Compound & Space group & System & Functional & Remark & Result \\
\hline
Sb4Te4SeS & P2/m & - & r2SCAN+rVV10 & - & mean atomic volume 30.5 Å3/atom \\
tetragonal LiRh$_2$Zr & P4/mmm, tetragonal & +1.2% shear strain between [110] and [001] & TPSS & - & calculated bandgap 0.00 eV \\
monoclinic VMgI$_4$ & P2/m, monoclinic & - & HLE17 & - & maximum spin magnetic moment on a single atom 2.851 μ_B \\
CaNiSn3 & I4mm & - & DFT (r2SCAN) & - & mean atomic volume 23.7 Å3/atom \\
tetragonal In$_5$PdCa & P4/mmm, tetragonal & - & r2SCAN+SOC & - & near-Fermi-level density of states (DOS, window half-width ≈ 0.2 eV) 0.343 states/eV per atom \\
tetragonal NiV & P4/mmm, tetragonal & - & hybrid DFT (HSE06) & without LO-TO splitting & highest-frequency Γ mode without LO–TO splitting 292 cm⁻¹ \\
rhombohedral AlInCd$_3$S$_6$ & R3m, rhombohedral & - & HSE06+D3(BJ) & - & m$_e$* 0.17 m_0 \\
rhombohedral ordered Mg$_{0.4}$Zn$_{0.6}$S$_{0.8}$Te$_{0.2}$ & R3m, rhombohedral & - & DFT (r2SCAN) & without LO-TO splitting & highest-frequency Γ mode without LO–TO splitting 401 cm⁻¹ \\
monoclinic AlIn$_2$P$_2$As & Cm, monoclinic & at 0.5 GPa & DD-RSH-CAM & - & calculated bandgap 1.71 eV \\
Sr2CaSe3 & P-3m1 & - & WC & - & calculated direct gap E$_g$,dir 2.747 eV \\
orthorhombic Sn$_2$LaKO$_6$ & Imm2, orthorhombic & - & LC-ωPBE & - & calculated bandgap 9.21 eV \\
tetragonal ZnAu$_2$Y$_2$La & I4mm, tetragonal & - & DFT (r2SCAN) & - & mean atomic volume 24.2 Å3/atom \\
tetragonal AlCd$_2$NaS$_4$ & I-42m, tetragonal & - & MACE-MPA-0 (machine-learned potential) & - & ΔE$_f$ -0.93 eV per atom \\
CaIrRh & Imma & - & DFT-PBEsol & - & ΔE$_f$ -0.40 eV per atom \\
Ta5Rh & P4/mmm & - & DFT (r2SCAN) & - & calculated bandgap 0.00 eV \\
orthorhombic ordered Sc$_{0.25}$Ga$_{0.5}$Al$_{0.25}$N & Amm2, orthorhombic & +0.75% uniaxial strain along [100] & DFT (r2SCAN) & - & mean atomic volume 12.0 Å3/atom \\